A vacancy–fluorine defect pair (v_{O}–F_{O}) in monoclinic hafnium(IV) oxide (P2₁/c) (q = -2, S = 1/2, 4-fold and 3-fold coordinated O sites with mean Hf–O distances of 2.20 and 2.08 Å, approximate C1 symmetry) was studied in PBEsol on HSE06 geometries, where its sum of F atomic spin populations equals 0.00 electrons, its sum of Hf atomic spin populations equals 0.67 electrons and its sum of O atomic spin populations equals 0.33 electrons.

An oxygen–fluorine defect pair (Oᵢ–Fᵢ) in diamond cubic elemental silicon (q = 0, S = 1/2, approximate Cs symmetry) was studied in DD-PBE0 on HSE06 geometries (remark: this charge is never the stable one), where its sum of F atomic spin populations equals 0.03 electrons, its sum of O atomic spin populations equals 0.01 electrons and its sum of Si atomic spin populations equals 0.97 electrons.

A phosphorus–fluorine defect pair (P_{Si}–F_{O}) in alpha-quartz silicon(IV) oxide (q = -1, S = 1/2, approximately C1 symmetry) was studied in DD-PBE0 on HSE06 geometries (remark: this charge is never the stable one), where its sum of F atomic spin populations equals 0.04 electrons, its sum of O atomic spin populations equals 0.28 electrons, its sum of P atomic spin populations equals 0.41 electrons and its sum of Si atomic spin populations equals 0.27 electrons.

Within HSE06 hybrid DFT, a magnesium–fluorine defect pair (Mg_{In}–F_{O}) in c-diindium trioxide (S = 1/2 center of charge +1 and roughly C1 symmetry, on the In site coordinated by 6 O at 2.18 Å on average) is found to have a sum of F atomic spin populations of 0.00 electrons, a sum of In atomic spin populations of -0.03 electrons, a sum of Mg atomic spin populations of 0.00 electrons and a sum of O atomic spin populations of 1.03 electrons.

Within r2SCAN on HSE06 geometries, a fluorine–vacancy defect pair (Fᵢ–v_{Ga}) in alpha-gallium mononitride (q = -1, S = 1/2, approximately C1 symmetry) is found to have a sum of F atomic spin populations of 0.03 electrons, a sum of Ga atomic spin populations of -0.02 electrons and a sum of N atomic spin populations of 0.99 electrons.